Formula, Space group, System, Method, Remark, Result
SnGeS₂Se₂, -, two-dimensional crystal, RPBE, doubtful, valence band maximum below the vacuum level 5.50 eV
Ta₂WC₃, "C2/m, No. 12", -2.4% uniaxial deformation along [010], DFT (PBEsol), -, longest center-to-vertex distance in the Ta coordination polyhedron 2.230 Å; avg. transverse strain εT 0.716 %
HfSnO₄, "P4/mmm, No. 123", at 8 gigapascals, rSCAN, -, calculated bandgap 1.61 eV
In2GaYN4, P3m1, -, DFT (PBEsol), -, calculated bandgap 0.43 eV